Calculated properties

When Heusler Co$_{2}$VSi is calculated with phonons alone in PBEsol, with the spins held in order, at 300 K, the resistivity due to electron-phonon scattering at 300 K is 64.56 μΩ cm and the phonon-limited electron MFP at 300 K is 1.9 nm.